| compound | space group | system | method | result |
|---|---|---|---|---|
| Ni₅CoFeMn | Pmm2 | biaxial ε_∥ = +2.4%, (001) plane | GGA-PBEsol | atomic volume 10.9 A^3/atom |
| Sn₂CuAg | Pnnm | - | MACE-MPA-0 (machine-learned potential) | atomic volume 21.8 A^3/atom |
| 1T-HfSe₂ | - | biaxial ε_∥ = -1.5%, (0001) plane | r2SCAN+rVV10 | lowest ω_opt(Γ) (< 0 if imaginary) 104.1 cm⁻¹ |
| stannite Cu2MnSnSe4 | I-42m | on the lattice of Cu2HgSnSe4 | GGA-PBEsol | density of electronic states g(E) within roughly 0.2 eV on either side of the Fermi level 0.203 states/eV per atom; spin polarisation of the electronic states near the Fermi level 8.76 %; maximum site-projected spin moment 4.103 μB |